Calculated properties

Ga1 In1 Na2 Se4 (I-4)
functional: PET-OMat-S (machine-learned potential)
mean atomic volume: 29.7 Å³/atom

Hf2ZrNbN4 (Pmmm)
functional: LDA
DOS within ~0.2 eV of EF: 0.340 states/eV per atom

O6 Ra2 W1 Zn1 (Fm-3m)
functional: PET-MAD-S 1.6 (machine-learned potential)
G_VRH: 49.40 GPa
E_Hill: 125.8 GPa
elastic constant C11: 126.7 GPa
elastic constant C12: 75.59 GPa
elastic constant C44: 76.60 GPa
νH: 0.274

Au1 Ga1 Te2 (P1), +0.5% biaxial strain in the (001) plane
functional: rVV10
lowest zone-centre optic mode frequency (negative when imaginary): 24.57 1/cm

Na2InLaIBr5 (P1)
functional: mBEEF
remark: doubtful: it includes the strain energy of another functional's geometry
ΔEf: -1.76 eV per atom

Bi4 Cd2 Ge1 Si1 (I-4)
functional: SOGGA
DOS within ~0.2 eV of EF: 0.086 states/eV per atom

La3 P2 (C2/m)
functional: r²SCAN+D3(BJ)-ATM
mean atomic volume: 31.9 Å³/atom

Co2 Hf1 Si2 (I4/mmm), +3.6% shear strain between [100] and [001]
functional: MACE-MPA-0 (machine-learned potential)
lowest zone-centre optic mode frequency (negative when imaginary): 95.13 1/cm

Ge1 Pt1 Zr1 (F-43m), at 3 GPa
functional: r²SCAN
length of lattice vector a: 6.133 Å
density: 10.34 g/cm^3
average nearest-neighbor distance ⟨dNN⟩: 2.656 Å
shortest bond length from Zr to its first coordination sphere: 2.656 Å
longest Zr bond length in the first coordination shell: 2.656 Å
volume change: -1.806 %

Cu1 K2 Rb1 Se2 (I4/mmm)
functional: HSE
theoretical lowest direct band-gap energy E_dir: 2.613 eV
median optical transition energy: 6.344 eV

PbCaF4 (I41/amd)
functional: LDA
lowest zone-centre optic mode frequency (negative when imaginary): 91.18 1/cm

Br2 Cl2 K1 Pd1 Rb1 (P2/m)
functional: GGA-PBEsol
remark: doubtful
mean clamped-ion dielectric constant: 3.004
orientationally averaged refractive index in the long-wavelength limit: 1.733